formula; space group; case; functional; remark; result
monoclinic MoSeTe; C2/m; atomically thin sheet, 2-layer stack; HSE06@PBE; -; calculated band gap 1.4 eV
rhombohedral GeSb2SeTe3; R3m; atomically thin sheet, 2-layer stack; rev-vdW-DF2; -; "mean distance to the nearest neighbour 2.951 Å; height between the outermost atoms 24.52 Å; mean spacing of the layers 13.71 Å"
orthorhombic WVO4; Cmmm; -; PET-OMat-S (machine-learned potential); doubtful: it relaxed to a cell whose proportions differ from the given one's by over 8%; volume 11 Å³/atom
rhombohedral CoSnO3; R-3; -; DFT (PBE); -; net moment 0.6 μB/atom
W2MoTaN4; P3m1; (11-20) surface, 4.3 Å film; r2SCAN meta-GGA; -; calculated band gap 0.0 eV
cubic NiO (001); Fm-3m; t_film = 12.6 Å; rigid-ion Morse (force field); not the ground state; surface energy 1.1 J/m2
tetragonal Zn2SSe; P-4m2; -; r2SCAN meta-GGA; -; "calculated widest gap near the Fermi level 2.025 eV; calculated gap between filled and empty levels 2.025 eV"
tetragonal MgSn3O4; I4mm; -; vdW-DF-C09; -; volume 17 Å³/atom
antifluorite K2PtCl6 (110); -; t_film = 10.3 Å; BLYP; -; ionization energy 6.5 eV
tetragonal Na2CdSnS4 (001); I-42m; t_film = 13.1 Å; HSE06@PBE; -; electron affinity 5.3 eV
monoclinic RuCo5 (001); P2/m; t_film = 6.2 Å; DFT (PBE); -; surface energy 2.3 J/m2
WC-type MoN; P-6m2; (11-20) surface, 7.1 Å film; DFT (PBEsol); -; surface energy 2.3 J/m2